Q: What does HSE06 give for Se substituting for O (Se_O) in bixbyite indium(III) oxide (Ia-3) (+4 charge state, Se relaxes to an interstitial-like position next to the vacated site)?
A: The distance from Se to In (the 3rd nearest In among the neighbors of Se and of its starting site) is 3.53 Å, the stretching force constant between Se and In (the 3rd nearest In among the neighbors of Se and of its starting site) is 0.9 eV/Å², the distance from Se to In (the 4th nearest In among the neighbors of Se and of its starting site) is 3.84 Å and the stretching force constant between Se and In (the 4th nearest In among the neighbors of Se and of its starting site) is 0.7 eV/Å².